DFT results

(101̄1) RuCo₃Ce₂ surface in R3̄m, rhombohedral, slab: large / learned potential, on a structure that it relaxed and DFT didn't / MLIP adsorption energy of H₂O at the MLIP-relaxed geometry, without DFT relaxation -0.82 eV / MLIP adsorption energy of NH₃ at the MLIP-relaxed geometry, without DFT relaxation -0.84 eV / ΔE_ads(H₂O) − ΔE_ads(NH₃) predicted by a machine-learning force field (MLFF) on a structure relaxed by the MLFF rather than DFT 0.019 eV
(112̄1) Co₂Fe₃Er surface in P6/mmm, hexagonal, slab: large / learned potential, on a structure that it relaxed and DFT didn't / MLIP adsorption energy of H₂O at the MLIP-relaxed geometry, without DFT relaxation -0.94 eV / MLIP adsorption energy of NH₃ at the MLIP-relaxed geometry, without DFT relaxation -1.14 eV / ΔE_ads(H₂O) − ΔE_ads(NH₃) predicted by a machine-learning force field (MLFF) on a structure relaxed by the MLFF rather than DFT 0.193 eV